First-principles data

gaseous SiF3(NEt2), name: (diethylamino)trifluorosilane by ωB97X-D3(BJ) → zero-point vibrational energy (ZPVE) 4.095 eV
gaseous SiBr3I⁺, doublet, cation of: tribromoiodosilane by ωB97X-D3(BJ) → zero-point vibrational energy (ZPVE) 0.138 eV, lowest harmonic frequency 67 cm⁻¹, highest harmonic vibrational frequency 584 cm⁻¹
gaseous W(CO)4(OH2)⁻, doublet, anion of: aquatetracarbonyltungsten by ωB97X-D3(BJ) → zero-point vibrational energy (ZPVE) 1.543 eV
gaseous SnCl3(OSiMe3)⁻, doublet, anion of: trichloro(trimethylsiloxo)tin by ωB97X-D3(BJ) → zero-point vibrational energy (ZPVE) 3.222 eV